Calculated properties

Compound, Case, Method, Remark, Electron affinity (EA) [eV]
H₂ZnO₂, 2D slab, r2SCAN, -, 1.11
BiSbSeTe2, sheet, HSE06, doubtful, 4.24
WTe₂, 2D slab, PBE, -, 3.59
W₂SeTe₃, 2D slab, rev-vdW-DF2, doubtful, 3.52
AuHO2, "sheet, -1.5% uniaxial strain along a shortest lattice vector", r2SCAN, doubtful, 4.96
BSb, 2D slab, PBEsol, -, 4.26
ZnWO₄, 2D slab, HSE06, -, 3.74
SnZnSSe, "2D slab, uniaxial strain of +2% in the sheet plane, transverse to the shortest primitive vector", LAK, doubtful, 4.37
CrCl₃, 2D slab, PBE, -, 4.92
In₃GaSe₄, 2D slab, PBE, doubtful, 4.53
SnO, 2D slab, HSE06@PBE, -, 2.61
GeTe, 2D slab, HSE06, -, 3.27
GeBiSbTe₄, "2D slab, uniaxial Δa/a0 = +3% at fixed transverse dimensions, with a the shortest lattice vector", LDA, doubtful, 4.47
WMoS4, "sheet, -1.5% biaxial strain in its plane", PBE, -, 4.00
InGaS₂, "2D slab, same cell size and shape as InGaSe₂", HSE06@PBE, doubtful, 4.81
CoI₂, 2D slab, PBE+U, doubtful, 4.39